compound, symmetry, theory, result
beta-germanium disulfide, P2₁/c, r2SCAN+rVV10, stiffness matrix element C46 -0.8 GPa
Sc₆SbAs₂Te₃, C2/m, r2SCAN, antimony electric field gradient (Vzz) 2.25 ×10²¹ V/m²; Sb-site field-gradient asymmetry parameter 0.09; Sb NQCC (absolute value) 29.5 MHz; highest zero-field quadrupole resonance frequency of the Sb nuclei 8.83 MHz; arsenic electric field gradient (Vzz) -1.06 ×10²¹ V/m²; As-site field-gradient asymmetry parameter 0.09
Ba4Ti11O26, P1, r2SCAN, K/G 2.06; speed of longitudinal sound waves 6.75 km s⁻¹; S-wave velocity VS 3.66 km s⁻¹; average sound speed v_avg 4.09 km s⁻¹; Debye temperature θD 517 K; lower limit of lattice thermal conductivity 1.4 W/(m·K)
MgGeS₃, P2₁/c, r2SCAN+rVV10, first-order pressure coefficient of the electronic gap -83.0 meV/GPa; calculated band-gap deformation potential dE_g/d ln V 1.25 eV; calculated dE_g^dir/d ln V 1.25 eV; incompressibility K 15.1 GPa